- F occupying the oxygen site in amorphous 1:3:2 In-Ga-Zn oxide, oxygen position formerly bound to gallium (1.89 Å) and zinc (1.99, 1.99, 2.00 Å), electron chemical potential at the CBM, atomic references ½F₂ and ½O₂: HSE06 (relaxed in HSE06) (remark: a learned potential made the glass; not checked against measurements; one site in one model) formation energy (charge +1) -0.66 eV
- SiH₂I(ads) on NbSi₂(101̄2) (Si-term., 7.8 CH₃O/nm² preadsorbed), surface cell area 1.53 nm²: r²SCAN+rVV10//rev-vdW-DF2 (remark: the same calculation in rev-vdW-DF2 missed its lab check on clean surfaces; the surface itself rearranges; the layer rearranges into a higher form than its reference, and a lower one may exist; an adsorbed state may be short-lived) formation energy (against SiH4(g), HI(g) and H2(g)) -0.24 eV
- interstitial H near the interface of Al2O3 on cation-terminated In0.5Ga0.5As(001), 0.6 Å into the amorphous Al2O3 from interface 1, the upper cation-terminated (001) face of In0.5Ga0.5As against Al2O3, bonded to 1 O at charge +1, bonded to 1 O at charge -1, Fermi level at the VBM of In0.5Ga0.5As, against H2 molecules: r2SCAN (remark: one site in one model; includes a wider rearrangement of the stack; the H stays a proton, with its electrons on the stack's own atoms; not checked against measurements) formation energy (charge -1) 1.55 eV
- interstitial hydrogen near the interfaces of a Hf₀.₅Zr₀.₅O₂/SiO₂ bilayer dielectric on Si(001), 0.6 Å into the amorphous SiO2 from interface 2, the first interface of SiO2 with Hf0.5Zr0.5O2, bonded to 1 O at charge +1, bonded to 1 Hf at charge -1, Fermi level at the VBM of Si, against H2 molecules: HISS (remark: one site in one model; its depth differs with its charge; not checked against measurements) formation energy (charge -1) 0.82 eV
- a Ge vacancy near the interface of HfO2/SiO2 on Si0.75Ge0.25(001) strained to Si, 7.3 Å into the Si0.75Ge0.25 from interface 4, the lower (001) face of Si0.75Ge0.25 against SiO2, at a site bonded to 1 Ge + 3 Si, Fermi level at the VBM of Si0.75Ge0.25, against Ge: HISS (remark: one site in one model; a nearby site is lower; a lower state of another sort isn't counted; not checked against measurements) formation energy (charge +2) 4.16 eV
- atomic H adsorbed on Al/Co-terminated CoAl(110) precovered with 4.4 AlCl per nm², 0.91 nm² cell: optB88-vdW//rev-vdW-DF2 (remark: the same calculation in rev-vdW-DF2 missed its lab check on clean surfaces) formation energy (against H2(g)) -0.60 eV, change in adsorption energy from the clean surface (positive if weaker) 0.08 eV
- O vacancy near the amorphous Al₂O₃/β-Ga₂O₃(2̄01) interface, 5.0 Å into the amorphous Al2O3 from interface 1, at a site bonded to 3 Al, Fermi level at the VBM of β-Ga2O3, against O2 molecules: r2SCAN (remark: one site in one model; not checked against measurements) formation energy (charge +1) 3.22 eV, formation energy (charge 0) 6.51 eV
- substitutional fluorine impurity (F_O) in amorphous InGaZnO₄, on the oxygen site formerly bound to gallium at 1.90 Å, zinc at 2.13 Å and indium at 2.18 and 2.25 Å, Fermi energy at the conduction band edge, with respect to ½F₂ and ½O₂: DD-PBE0 (remark: a learned potential made the glass; not checked against measurements; one site in one model) formation energy (charge +1) -0.38 eV
- Ga vacancy near the pseudomorphic Al₀.₅Ga₀.₅N/GaN(0001) interface, 1.6 Å into the GaN from interface 2, the N face, (000-1), of GaN against Al0.5Ga0.5N, at a site bonded to 4 N, Fermi level at the VBM of GaN, against α-Ga: HSE06 (remark: one site in one model; the defect moves or rebonds away from this site; not converged with the cell's size; a hybrid's energy for a metal is a doubtful reference; not checked against measurements) formation energy (charge +3) 5.37 eV
- CH₃O adsorbed on the MeCp-precovered Ir(111) surface (1.9 MeCp/nm²), surface cell area 1.61 nm²: rev-vdW-DF2 (remark: this method missed its lab check on clean surfaces) formation energy (against CH4(g), H2O(g) and H2(g)) 1.13 eV
- SiH₂I(ads) on Mo₃Si(110) (Si-term., 3.7 N(CH₃)₂/nm² preadsorbed), surface cell area 1.35 nm²: optB88-vdW//rev-vdW-DF2 (remark: the same calculation in rev-vdW-DF2 missed its lab check on clean surfaces; the search may have missed a lower arrangement of the layer) formation energy (against SiH4(g), HI(g) and H2(g)) -1.82 eV
- Al(C₂H₅) adsorbed on Al-terminated D023-ZrAl₃(110): r²SCAN+rVV10//rev-vdW-DF2 (remark: the same calculation in rev-vdW-DF2 missed its lab check) formation energy (against Al(s), CH4(g) and H2(g)) 0.93 eV
- an O vacancy near the interface of orthorhombic HfO2(100) on amorphous Al2O3, 0.1 Å into the orthorhombic HfO2 from interface 2, at a site bonded to 1 Al + 2 Hf, Fermi level at the VBM of orthorhombic HfO2, against O2 molecules: HISS (remark: one site in one model; not checked against measurements) formation energy (charge +2) -3.14 eV, formation energy (charge +1) 2.19 eV, formation energy (charge 0) 6.86 eV, formation energy (charge -1) 13.16 eV
- an O vacancy near the interface of amorphous La2O3 on amorphous SiO2, 2.9 Å into the amorphous La2O3 from interface 2, at a site bonded to 4 La, Fermi level at the VBM of amorphous La2O3, against O2 molecules: HISS (remark: one site in one model; includes a wider rearrangement of the stack; not converged with the cell's size; a lower structure may be missing; not checked against measurements) formation energy (charge +2) -2.78 eV
- vacant O site near the boundary between HfO₂ and GaAs(110), 0.8 Å into the amorphous HfO2 from interface 1, the upper (110) face of GaAs against HfO2, at a site bonded to 1 Ga + 2 Hf, Fermi level at the VBM of GaAs, against O2 molecules: r2SCAN (remark: one site in one model; not converged with the cell's size; not checked against measurements) formation energy (charge -1) 6.06 eV, formation energy (charge -2) 6.90 eV
- interstitial O near the interface of amorphous Al2O3 on amorphous In3GaZn2O8, 2.7 Å into the amorphous In3GaZn2O8 from interface 1, bonded to 1 In + 1 O + 1 Zn at charge +1, bonded to 2 Ga + 1 In at charge -2, Fermi level at the VBM of amorphous In3GaZn2O8, against O2 molecules: r2SCAN (remark: one site in one model; the defect moves or rebonds away from this site; not converged with the cell's size; not checked against measurements) formation energy (charge 0) 0.88 eV
- CCCHC(C)O* on Rh(100): RPBE//rev-vdW-DF2 (remark: the same calculation in rev-vdW-DF2 missed its lab check) formation energy (against CH4(g), H2O(g) and H2(g)) 8.03 eV
- H interstitial near the Al₂O₃–Si(001) interface, 0.2 Å into the amorphous Al2O3 from interface 1, the upper (001) face of Si against Al2O3, bonded to 1 O at charge +1, bonded to 1 Si at charge -1, Fermi level at the VBM of Si, against H2 molecules: r2SCAN (remark: one site in one model; its rebonding leaves an atom further out short of a bond; not checked against measurements) formation energy (charge 0) 0.57 eV
- interstitial H near the interface of SiO2 on Si(001) (model 2), 1.2 Å into the Si from interface 1, bonded to 2 Si at charge +1, bonded to 1 O at charge -1, Fermi level at the VBM of Si, against H2 molecules: HSE06 (remark: one site in one model; the H stays a proton, with its electrons on the stack's own atoms; not checked against measurements) formation energy (charge -1) 1.65 eV
- H/WSi₂(112) (tetragonal, Si termination, O precoverage 12.1 nm⁻²), surface cell area 1.24 nm²: RPBE//rev-vdW-DF2 (remark: the same calculation in rev-vdW-DF2 missed its lab check on clean surfaces; the surface itself rearranges; the layer rearranges into a higher form than its reference, and a lower one may exist; may include a further rebuilding of the surface) formation energy (against H2(g)) 0.07 eV, change in adsorption energy from the clean surface (positive if weaker) 0.59 eV
- Hf(HCl)CpNCl2 adsorbed on Hf/N-terminated HfN(100): rev-vdW-DF2 (remark: this method missed its lab check; an adsorbate's ring lies on the surface, and has nearly left its metal; some starts fell apart, so it may be short-lived) formation energy (against Hf(s), CH4(g), HCl(g), NH3(g) and H2(g)) -1.92 eV
- Hf on Ga's site near the interface of amorphous HfO2 on amorphous InGaZnO4, 3.3 Å into the amorphous InGaZnO4 from interface 1, at a site bonded to 4 O, Fermi level at the VBM of amorphous InGaZnO4, against hcp Hf and α-Ga: HISS (remark: one site in one model; not converged with the cell's size; a hybrid's energy for a metal is a doubtful reference; not checked against measurements) formation energy (charge +1) -7.59 eV
- CH₃NC adsorbed on RuAl(110) exposing both Al and Ru atoms: rev-vdW-DF2 (remark: this method missed its lab check) formation energy (against CH4(g), NH3(g) and H2(g)) 1.88 eV
- interstitial chlorine in amorphous indium gallium oxide (In:Ga = 1:2), at a site where it rests at charge -1 as a chloride ion, with Cl bonded to Ga at 2.18 Å, Fermi level at the conduction band minimum, against ½Cl2: HSE06 (relaxed in HSE06) (remark: a learned potential made the glass; not checked against measurements; one site in one model; includes a lasting rearrangement of the glass) formation energy (charge -1) -0.67 eV
- cyclo[CCCCHCHCH]* on Si/Ti-terminated Ti₅Si₃(0001): RPBE//rev-vdW-DF2 (remark: the same calculation in rev-vdW-DF2 missed its lab check; the program warned about an electronic state) formation energy (against CH4(g) and H2(g)) 7.51 eV
- cyclo[CH₂CH₂CH₂CH₂CH] adsorbed on Si/Ti-terminated C54-TiSi₂(131) (axes a < b < c): RPBE//rev-vdW-DF2 (remark: the same calculation in rev-vdW-DF2 missed its lab check) formation energy (against CH4(g) and H2(g)) 4.85 eV
- SiH₃SiH₂SiH₂/iPr-amd-covered CoSi₂(111) (Si-terminated, 1.3 iPr-amd/nm²), 1.49 nm² cell, iPr-amd: N,N'-diisopropylacetamidinate: optB88-vdW//rev-vdW-DF2 (remark: the same calculation in rev-vdW-DF2 missed its lab check on clean surfaces) formation energy (against SiH4(g) and H2(g)) -0.80 eV
- SiH2CH3 adsorbed on Si-terminated IrSi(011) (axes b < a < c) precovered with 8.9 CH3 per nm², 1.57 nm² cell: r²SCAN+rVV10//rev-vdW-DF2 (remark: the same calculation in rev-vdW-DF2 missed its lab check on clean surfaces; the layer has a lower arrangement that the search missed) formation energy (against CH4(g), SiH4(g) and H2(g)) -0.52 eV, change in adsorption energy from the clean surface (positive if weaker) 1.07 eV
- O vacancy near the interface of orthorhombic Hf₀.₅Zr₀.₅O₂(100) on amorphous Al₂O₃, 0.7 Å into the amorphous Al2O3 from interface 1, at a site bonded to 2 Al + 1 Hf, Fermi level at the VBM of orthorhombic Hf0.5Zr0.5O2, against O2 molecules: r2SCAN (remark: one site in one model; not checked against measurements) formation energy (charge +1) 2.70 eV, formation energy (charge 0) 6.74 eV
- Ga vacancy near the pseudomorphic Al₀.₂₅Ga₀.₇₅N/GaN(0001) interface, 3.5 Å into the Al0.25Ga0.75N from interface 2, the N face, (000-1), of GaN against Al0.25Ga0.75N, at a site bonded to 4 N, Fermi level at the VBM of GaN, against α-Ga: r2SCAN (remark: one site in one model; the defect moves or rebonds away from this site; includes a wider rearrangement of the stack; not checked against measurements) formation energy (charge +4) 8.09 eV, formation energy (charge +3) 7.59 eV, formation energy (charge +2) 7.94 eV
- SiHCl₂(ads) on TaSi₂(101̄2) (Si-term., 7.9 CH₃/nm² preadsorbed), surface cell area 1.53 nm²: rev-vdW-DF2 (remark: this method missed its lab check on clean surfaces; the surface itself rearranges; the layer rearranges into a higher form than its reference, and a lower one may exist; an adsorbed state may be short-lived; the layer has a lower arrangement that the search missed) formation energy (against HCl(g), SiH4(g) and H2(g)) -1.75 eV, change in adsorption energy from the clean surface (positive if weaker) 0.71 eV
- AlH₂ adsorbate on Ni₂Al₃(101̄1), Al-terminated: r²SCAN+rVV10//rev-vdW-DF2 (remark: the same calculation in rev-vdW-DF2 missed its lab check) formation energy (against Al(s) and H2(g)) -0.57 eV